hexagonal SnNiMn (space group P6₃/mmc) | TM | magnetic moment per atom 1.22 μ_B/atom
trigonal V₅Ba₅O₁₄ (space group P3̄m1), As dopant on an O site (2-fold site), 1 in 14 | r²SCAN+D3(BJ)-ATM | substitution energy 4.43 eV
orthorhombic strontium zirconium selenide(010) (space group Pnma), 7.9 Å film | HISS | calculated lowest direct bandgap 2.477 eV
Cr2Mn, (0001) film, about 12 Å thick ({111} on the underlying cubic axes) | DFT-r2SCAN | workfunction 4.08 eV
GaSiO3 (space group P-31m), (10-10) surface, 8.1 Å film | vdW-DF2 | IP 7.70 eV
triclinic ordered ZrBr₁.₅Cl₀.₅I₂ (space group P1) | r²SCAN0 | calculated electronic band gap 4.14 eV
IrRh5Al6 (space group C2/m), Ge substituting for Al (next to 2 Ir and 6 Rh), 1 in 18 | BEEF-vdW (remark: doubtful: it includes the strain energy of another functional's geometry) | substitution energy 1.96 eV
HfRh6Al5 (space group Cmmm), (010) surface, 18.9 Å film | SOGGA (remark: doubtful: it includes the strain energy of another functional's geometry) | γ_surf 2.11 J/m2
tetragonal yttrium chromate(V) (space group I4₁/amd), (110) surface plane, 7.5 Å film | DFT-r2SCAN | calculated electronic band gap 0.00 eV
orthorhombic Al₂GaIn₄P₇ (space group Imm2) | DFT-HSE06 | calculated widest band gap in the vicinity of the Fermi level 1.975 eV | calculated energy gap between occupied and unoccupied states 1.975 eV
corundum-type vanadium sesquioxide(112̄0), 4.8 Å film | DFT-PBEsol (remark: doubtful) | γ_surf 1.51 J/m2
monoclinic CuIrBa (space group C2/m) | DFT-HSE06 | D(E) averaged from about 0.4 eV below to about 0.4 eV above E_F 0.283 states/eV per atom
rhombohedral Sn₆AuNi(101̄0) (space group R3̄), 5.5 Å film | r²SCAN+rVV10 (remark: doubtful) | D(E) averaged from about 0.2 eV below to about 0.2 eV above E_F 0.406 states/eV per atom
orthorhombic Cu₂Y₃ (space group Cmmm) | DFT-HSE06 (remark: doubtful: it includes the strain energy of another functional's geometry) | ΔE_f -0.18 eV atom⁻¹
tetragonal GaPdRh (space group I4mm) | DFT-r2SCAN | unit-cell parameter a 2.911 angstrom | c-axis lattice parameter 10.00 angstrom
W₆V₅Ta, film with its surfaces parallel to the (001) planes, about 13 Å thick ({110} on the underlying cubic axes) | DFT-HSE06 | D(E) averaged from about 0.2 eV below to about 0.2 eV above E_F 0.683 states/eV per atom
trigonal Pb₂MgSSe₂(112̄0) (space group P3m1), 10.2 Å film | DFT-r2SCAN | γ_surf 0.38 J/m2
tetragonal Cu₃Pt₂Mo₃ (space group P4̄m2), neutral Cu vacancy (next to 4 Cu, 4 Mo and 4 Pt), 32-atom cell | r²SCAN+SOC | D(E) averaged from about 0.4 eV below to about 0.4 eV above E_F 0.633 states/eV per atom
trigonal W₃TaSe₆Te₂ (space group P3m1) | TASK | D(E) averaged from about 0.4 eV below to about 0.4 eV above E_F 0.192 states/eV per atom
orthorhombic Ni₆Pt₅Mn(010) (space group Cmmm), 16.8 Å film | DFT-r2SCAN | D(E) averaged from about 0.2 eV below to about 0.2 eV above E_F 1.008 states/eV per atom | DOS spin polarization near E_F -60.09 % | largest atomic spin magnetic moment 3.862 μB
MgScPd4Ga2 (space group R-3m) | SevenNet-0 (machine-learned potential) | atomic volume 16.0 A^3/atom
palmierite-type strontium orthovanadate, P dopant on an O site (5-fold site), 1 in 32 | DFT-PBEsol (remark: doubtful) | calculated widest band gap in the vicinity of the Fermi level 1.357 eV; vs measured: undoped Sr3V2O8 (rhombohedral, R-3m): optical gap 3.85 eV (fundamental absorption boundary, optical absorption)
WMoGeSi3 (space group Cmcm), (010) surface, 7.9 Å film | r²SCAN+D3(BJ)+SOC | γ_surf 2.62 J/m2
tetragonal GaZn₂ (space group I4/mmm), In dopant on a Ga site, 1 in 9 | WC | D(E) averaged from about 0.4 eV below to about 0.4 eV above E_F 0.251 states/eV per atom
tetragonal Al₄GaInCdLa (space group P4mm) | DFT-PBEsol (remark: doubtful: the cell and its end members may not have kept one structure) | ΔH_mix relative to LaCdGa₂Al₄ (P4/mmm) and LaCdIn₂Al₄ (P4/mmm) 3.136 meV atom⁻¹
MgLaNi4 (space group F-43m), Zn substituting for Mg, 1 in 4 | SCAN | D(E) averaged from about 0.4 eV below to about 0.4 eV above E_F 0.785 states/eV per atom
monoclinic Sc₈As₄S₃ (space group C2/m), In dopant on a Sc site (next to 3 As and 2 S), 12.5% In | DFT-HSE06 | D(E) averaged from about 0.4 eV below to about 0.4 eV above E_F 0.276 states/eV per atom
Hf3ZrS2Se6 (space group P3m1), P substituting for S (site 1 of 2), 1 in 8 | DFT (LDA) | calculated energy gap between occupied and unoccupied states 0.000 eV
trigonal SnIr (space group P3̄m1), vanadium dopant on a Sn site, 1 in 18 | optB86b-vdW | D(E) averaged from about 0.4 eV below to about 0.4 eV above E_F 0.423 states/eV per atom
orthorhombic Cu₃MgO₄ (space group Cmmm) | SOGGA (remark: doubtful) | atomic volume 9.4 A^3/atom
monoclinic Au₂Y₂Si₃ (space group P2₁/m), neutral Au-on-Si antisite (3-fold site), 28-atom cell, from the pure elements | DFT-PBEsol (remark: doubtful) | defect formation enthalpy ΔH_f -0.26 eV
rhombohedral Al₆Ge₅ (space group R3̄c), Ag dopant on an Al site, 1 in 24 | rev-vdW-DF2 (remark: doubtful: it includes the strain energy of another functional's geometry) | substitution energy 1.02 eV